PBEsol gives K3BiTe4 [I-43m] (remark: without LO-TO splitting) a highest Γ-point phonon frequency of 144 cm-1.
r2SCAN+D3(BJ) predicts that ZrSSe [#164] has a theoretical minimum direct band gap of 1.531 eV.
OFR2 gives Mn$_{2}$RuSi [#216] (remark: doubtful) a formation energy of -0.41 eV per atom.
r2SCAN predicts that InGa$_{2}$AlSb$_{4}$ [#12] has a volume per atom of 25.0 Å^3/atom.
r2SCAN+D3(BJ)-ATM gives Sr$_{2}$AgAl [#5] a volume per atom of 32.4 Å^3/atom.
PBEsol predicts that KTlPb2Cl6 [R3] (+1% biaxial strain in the (10-10) plane) (remark: without LO-TO splitting) has a highest Γ-point phonon frequency of 232 cm-1.
TM gives Sr$_{3}$Al$_{2}$Se$_{6}$ [#139] a formation energy of -1.44 eV per atom.
vdW-DF2 predicts that HgInCl [#216] has a frequency of the lowest Γ-point optical mode (negative values denote imaginary frequencies) of 50.89 cm-1.